Q: What does HSE06 on r2SCAN+rVV10 geometries give for Nd-doped polar orthorhombic HfO₂ (Pca2₁) with Nd on 6.25% of cation sites and charge-compensating vacancies on 1.56% of O sites ((111) film with ε_xx = ε_yy = 0% in the film plane, one Hf₃₀Nd₂O₆₃ SQS supercell, all polar units switched together via the tetragonal phase) (remark: the tetragonal structure is distorted; 4f levels left out)?
A: The calculated band gap (at the transition state) is 5.81 eV.

Q: What does HSE06 on r2SCAN+rVV10 geometries give for polar orthorhombic (Pca21) ZrO2 with Ba on 6.25% of the cation sites and W on 6.25% of the cation sites (stress-free, one quasi-random Zr28Ba2W2O64 cell, uniform polarization reversal with oxygen crossing the cation planes, through Pbcm)?
A: The calculated band gap (at the transition state) is 3.75 eV.

Task: estimate the HSE06 on r2SCAN+rVV10 geometries result for tetragonal (P42/nmc) ZrO₂:Al with Al at a cation-site fraction of 12.5% and compensating V_O at an O-site fraction of 3.12% (epitaxial constraint: polar phase (111), biaxial strain 0%, orientation of lowest energy for this phase, 1 SQS, Zr₂₈Al₄O₆₂) (remark: not checked against measurements; the tetragonal cell is distorted, and is tetragonal only on average).
Answer: calculated band gap (counting any defect levels) 5.43 eV

Task: estimate the PBEsol result for (Hf, C)-codoped Al₀.₆₇Sc₀.₃₃N in the layered hexagonal structure (buckling fixed at zero, 4.17% cation and 4.17% anion substitution, respectively) (unstressed, disorder represented by a single Al₃₀Sc₁₆Hf₂C₂N₄₆ quasirandom cell) (remark: the same calculation in HSE06 missed its lab check).
Answer: calculated band gap (counting any defect levels) 0.75 eV

Q: What does optB86b-vdW give for a 6-layer stack of BN in Ab Bc Ca Bc Ca Bc stacking (stacking written from the bottom layer up, anion sites capitalized) (remark: not checked against measurements)?
A: The calculated band gap is 4.14 eV.

Task: estimate the r2SCAN+rVV10 result for a bilayer of PtSSe (S-Pt-Se from the bottom) on PtSSe (Se-Pt-S from the bottom) in AcB CaB stacking (sites lettered from the bottom, anions in capitals) (remark: not checked against measurements).
Answer: calculated band gap 0.93 eV

Q: What does HSE06 on r2SCAN+rVV10 geometries give for w-Zn₀.₆₇Mg₀.₃₃O with 4.17% Si and 4.17% compensating vacancies on the cation sublattice (fully relaxed, one Zn₂₈Mg₁₆Si₂O₄₈ SQS, lowest unconstrained polarization switching pathway found for 48 f.u.)?
A: The calculated band gap (at the transition state) is 3.09 eV.

Q: What does HSE06 on r2SCAN+rVV10 geometries give for Ga-doped polar orthorhombic ZrO₂ (Pca2₁) with Ga on 6.25% of cation sites and charge-compensating vacancies on 1.56% of O sites ((111) layer under equibiaxial strain of 0%, one Zr₃₀Ga₂O₆₃ special quasi-random cell, domain-wall-free switching through Pbcm with oxygen displaced across the cation layers)?
A: The calculated band gap (at the transition state) is 4.96 eV.

Q: What does HSE06 on r2SCAN+rVV10 geometries give for polar orthorhombic HfO₂ (space group 29) with a cation-site Sn fraction of 6.25% ((001) film, equibiaxial strain -2%, one SQS realization (Hf₃₀Sn₂O₆₄), lowest unconstrained path found for polarization switching in 32 f.u.)?
A: The calculated band gap (at the transition state) is 5.77 eV.

Q: What does HSE06 on r2SCAN+rVV10 geometries give for perovskite SrZrO₃ with 1 Mg and 2 Nb both substituting for Zr per 8 formula units (energetically most favorable arrangement found, stress-free cell (P1̄)) (remark: not checked against measurements)?
A: The calculated band gap is 4.45 eV.

Task: estimate the HSE06 on r2SCAN+rVV10 geometries result for Al,P co-doped antipolar orthorhombic Pbca Hf₀.₅Zr₀.₅O₂ with 3.12% Al and 3.12% P on the cation sites (unstressed, disorder represented by a single Hf₁₅Zr₁₅AlPO₆₄ quasirandom cell) (remark: not checked against measurements).
Answer: calculated band gap (counting any defect levels) 5.45 eV

Task: estimate the r2SCAN result for Sr-doped monoclinic Hf₀.₅Zr₀.₅O₂ (P21/c) with 3.12% of cation sites doped, charge-compensating O vacancies on 1.56% of O sites and uncompensated O vacancies on a further 1.56% (unstressed, disorder represented by a single Zr₁₆Hf₁₅SrO₆₂ quasirandom cell) (remark: not checked against measurements).
Answer: calculated band gap (counting any defect levels) 1.33 eV

Q: What does HSE06 on r2SCAN+rVV10 geometries give for strontium and tantalum co-doped o-Hf₀.₅Zr₀.₅O₂ (Pbcn), dopant contents 6.25% Sr and 12.5% Ta of cation sites (unstressed, disorder represented by a single Hf₁₃Zr₁₃Ta₄Sr₂O₆₄ quasirandom cell) (remark: not checked against measurements)?
A: The calculated band gap (counting any defect levels) is 5.34 eV.

Q: What does HSE06 on r2SCAN+rVV10 geometries give for zinc blende ZnO with Ga on 8.33% of the cation sites and compensating vacancies on 4.17% of the cation sites (stress-free, one quasi-random Zn42Ga4O48 cell) (remark: this method missed its lab check)?
A: The calculated band gap (counting any defect levels) is 2.18 eV.

Q: What does LDA give for zinc blende AlN with Nd on 4.17% of the cation sites (stress-free, one quasi-random Al46Nd2N48 cell) (remark: the same calculation in HSE06 missed its lab check; 4f levels left out)?
A: The calculated band gap (counting any defect levels) is 2.90 eV.

Task: estimate the HSE06 on r2SCAN+rVV10 geometries result for polar orthorhombic (Pca21) Hf0.5Zr0.5O2 (clamped to the polar phase's (101) plane at 0% biaxial strain, in its own lowest orientation, one quasi-random Hf16Zr16O64 cell) (remark: not checked against measurements).
Answer: calculated band gap 5.72 eV